Q: What does r²SCAN give for a Ga atom (neighbours O at 1.83, 1.87, 1.89 and 1.91 Å; nearest metal In at 2.79 Å; 3.52 Å from the defect) at interstitial H (charge +1; as a hydroxyl; nearest metals In at 2.7 Å, Zn at 2.8 Å, In at 2.8 Å, In at 3.1 Å and In at 3.1 Å) in amorphous InGaZnO4 quenched at 270 K/ps (remark: not checked against measurements; a learned potential made the glass; includes a lasting rearrangement of the glass; without the cell's charged background, about 0.2 eV higher per unit of positive charge; with the core hole its sign may differ)?
A: The initial-state contribution to the Ga 1s binding energy shift from the average over Ga atoms in the defect-free film is 0.62 eV and the Ga 1s binding energy shift in the initial-state approximation, relative to the same atom without the defect is 0.55 eV.